First-principles data

harmonic transition-state theory on rev-vdW-DF2 gives the surface reaction CHCO_ads → CH_ads + CO_ads over Co(0001) (remark: this method missed its lab check on barriers) a log10 of the forward rate constant in s⁻¹ at 200 °C of 8.9, a log10 of the forward rate constant in s⁻¹ at 300 °C of 9.7, a log10 of the forward rate constant in s⁻¹ at 400 °C of 10.2 and a common logarithm of the rate constant of the back reaction in s⁻¹ per site, at 300 °C and unit coverages of 4.5.
harmonic transition-state theory on RPBE//rev-vdW-DF2 predicts that the surface reaction NH2NH_ads → NH2_ads + NH_ads over Rh(211) has a log10 of the forward rate constant in s⁻¹ at 200 °C of 8.2, a log10 of the forward rate constant in s⁻¹ at 300 °C of 9.2, a log10 of the forward rate constant in s⁻¹ at 400 °C of 9.9 and a common logarithm of the rate constant of the back reaction in s⁻¹ per site, at 300 °C and unit coverages of -5.6.
harmonic transition-state theory on optB88-vdW//rev-vdW-DF2 predicts that the surface reaction cyclo[BBB](ads) → BBB(ads) on Ru(0001) (remark: the same calculation in rev-vdW-DF2 missed its lab check on barriers) has a log10 of the forward rate constant in s⁻¹ at 200 °C of 12.0, a log10 of the forward rate constant in s⁻¹ at 300 °C of 12.2, a log10 of the forward rate constant in s⁻¹ at 400 °C of 12.3 and a lg(k_rev/s⁻¹) at 300 °C of 4.5.
harmonic transition-state theory on RPBE//rev-vdW-DF2 predicts that the decomposition of surface-bound MoOI3 to surface-bound MoOI2 and iodine adatom on Mo(321) (remark: a pose with a barely broken bond is lower; the barrier may be too low, as DFT didn't follow the whole path) has a log10 of the forward rate constant in s⁻¹ at 200 °C of 12.0, a log10 of the forward rate constant in s⁻¹ at 300 °C of 12.1 and a log10 of the forward rate constant in s⁻¹ at 400 °C of 12.2.
harmonic transition-state theory on r2SCAN+rVV10//rev-vdW-DF2 gives the reaction Ir(MeCp)* + O* → Ir(cyclo[C(CH2)CHCHCHCH])* + OH* on Ir(111) (remark: the same calculation in rev-vdW-DF2 missed its lab check on barriers; the barrier may be too low, as DFT didn't follow the whole path) a log10 of the forward rate coefficient in s⁻¹ per surface site at 200 °C, for unit coverages of the reactants of -1.1, a log10 of the forward rate coefficient in s⁻¹ per surface site at 300 °C, for unit coverages of the reactants of 1.3, a log10 of the forward rate coefficient in s⁻¹ per surface site at 400 °C, for unit coverages of the reactants of 2.9 and a common logarithm of the rate constant of the back reaction in s⁻¹ per site, at 300 °C and unit coverages of 4.7.
harmonic transition-state theory on RPBE//rev-vdW-DF2 predicts that CH3C(CH3)O(ads) → CH3CCH3(ads) + O(ads) on Si-terminated C54-phase TiSi2(111) has a log10 of the forward rate constant in s⁻¹ at 200 °C of 7.4, a log10 of the forward rate constant in s⁻¹ at 300 °C of 8.5, a log10 of the forward rate constant in s⁻¹ at 400 °C of 9.2, a common logarithm of the rate constant of the back reaction in s⁻¹ per site, at 300 °C and unit coverages of 3.2 and a log10 of the reaction probability per gas-surface collision at 300 °C of -9.9.
harmonic transition-state theory on r2SCAN+rVV10//rev-vdW-DF2 predicts that the reaction Ti(CH3CH(CH3)O)* + H* → Ti* + CH3CH(CH3)OH* on Al-terminated γ-TiAl(110) (remark: the same calculation in rev-vdW-DF2 missed its lab check on barriers; the energy of spin polarization is rev-vdW-DF2's; the saddle is only one stage's, and another may be higher; DFT didn't follow the whole path; the slab's lower magnetic state isn't used) has a log10 of the forward rate coefficient in s⁻¹ per surface site at 200 °C, for unit coverages of the reactants of -13.6, a log10 of the forward rate coefficient in s⁻¹ per surface site at 300 °C, for unit coverages of the reactants of -8.8, a log10 of the forward rate coefficient in s⁻¹ per surface site at 400 °C, for unit coverages of the reactants of -5.4 and a common logarithm of the rate constant of the back reaction in s⁻¹ per site, at 300 °C and unit coverages of 9.0.